Calculated properties

Task: estimate the SevenNet-0 (machine-learned potential) result for LaPd2Ge2 [I4/mmm].
Answer: volume 19.9 Å³/atom

Q: What does PBEsol give for Cd8Se5Te3 [P3m1] (biaxially strained by -2% in the (0001) plane)?
A: The volume is 29.8 Å³/atom.